{"compound": "Ba2SeO", "space_group": "P4/mmm", "method": "PBEsol", "me* [mₑ]": 0.40}
{"compound": "AlN", "system": "uniaxial strain ∥ [11-20]: +2%", "method": "PBE+D3(BJ)", "me* [mₑ]": 0.30}
{"compound": "CdZnS₂", "space_group": "P-4m2, tetragonal", "method": "LDA", "me* [mₑ]": 0.14}
{"compound": "3R-CuAlO₂", "system": "uniaxial strain ∥ [11-20]: -0.75%", "method": "PBEsol", "me* [mₑ]": 0.69}
{"compound": "GaAl₂N₃", "space_group": "I-4m2, tetragonal", "method": "PBE", "remark": "doubtful", "me* [mₑ]": 0.26}
{"compound": "Rb₃AgBr₄", "space_group": "Pm-3m, cubic", "method": "LDA", "me* [mₑ]": 0.29}
{"compound": "3C-SiC", "space_group": "F-43m", "system": "-2.4% biaxial strain in the (001) plane", "method": "PBEsol+D3(BJ)", "me* [mₑ]": 0.28, "observed": "unstrained SiC (zincblende, F-43m): electron mass = 0.31 m_e"}
{"compound": "antifluorite Rb2S", "space_group": "Fm-3m", "system": "+1.5% uniaxial strain along [001]", "method": "rSCAN", "me* [mₑ]": 0.35}
{"compound": "CaO", "system": "ε_biax = +1.2% in the (001) plane", "method": "r2SCAN", "me* [mₑ]": 0.57, "observed": "unstrained CaO (phase not stated): electron mass = 0.5 m_e (700 K, Hall mobility)"}
{"compound": "CaSe", "space_group": "P6₃/mmc, hexagonal", "method": "LDA", "me* [mₑ]": 0.53}
{"compound": "YScGaN3", "space_group": "P3m1", "system": "-0.75% biaxial strain in the (0001) plane", "method": "LDA", "me* [mₑ]": 0.35}
{"compound": "La₂O₂Te", "space_group": "I4/mmm, tetragonal", "system": "+4.5% biaxial strain in (001), no Poisson relaxation", "method": "PBEsol", "remark": "doubtful", "me* [mₑ]": 1.77}
{"compound": "B₂NP", "space_group": "P3m1, trigonal", "method": "r2SCAN", "me* [mₑ]": 0.40}
{"compound": "ScAlN₂", "space_group": "R3m, rhombohedral", "system": "uniaxial strain ∥ [1-100]: +0.8%", "method": "LAK", "remark": "doubtful: the k-points may have missed a band edge, or a crossing of bands", "me* [mₑ]": 1.83}
{"compound": "zinc-blende AlP", "method": "LDA", "me* [mₑ]": 0.31}
{"compound": "zinc-blende BP", "space_group": "F-43m", "system": "-1.2% biaxial strain in the (001) plane", "method": "r2SCAN", "me* [mₑ]": 0.30, "observed": "unstrained BP (zincblende, F-43m): electron mass = 0.67 m_e (300 K)"}
{"compound": "C", "space_group": "Fd-3m, cubic", "system": "ε_biax = -1.6% in the (001) plane", "method": "WC", "me* [mₑ]": 0.39, "observed": "unstrained C (diamond, Fd-3m): electron mass = 0.386 m_e (single crystal, conductivity, time-resolved cyclotron resonance)"}
{"compound": "Na₂In₂Se₃S", "space_group": "Cm, monoclinic", "method": "PBEsol", "remark": "doubtful", "me* [mₑ]": 0.35}
{"compound": "calcite-type LuBO₃", "method": "r2SCAN", "me* [mₑ]": 0.47}
{"compound": "HfSiC₂", "space_group": "P3m1, trigonal", "method": "WC", "me* [mₑ]": 0.34}
{"compound": "AlBAs₂", "space_group": "R3m, rhombohedral", "method": "PBEsol", "me* [mₑ]": 0.32}
{"compound": "gamma-Mg₂SiO₄", "system": "uniaxial strain ∥ [001]: +1.6%", "method": "WC", "me* [mₑ]": 0.37}
{"compound": "GaAl2SbAs2", "space_group": "I-4m2", "method": "PBE", "me* [mₑ]": 0.06}
{"compound": "fluorite CeO₂", "method": "LDA", "remark": "doubtful", "me* [mₑ]": 3.19}